Simulation summary

GGA-PBEsol gives perovskite BaTiO3 with 4 Ca for Ba and 4 Hf for Ti in 8 formula units (one quasi-random cell, stress-free, space group P1) (remark: not checked against measurements) a highest optic-mode wavenumber at the Brillouin-zone centre (cell of 40 atoms, LO–TO splitting omitted) of 823 cm⁻¹.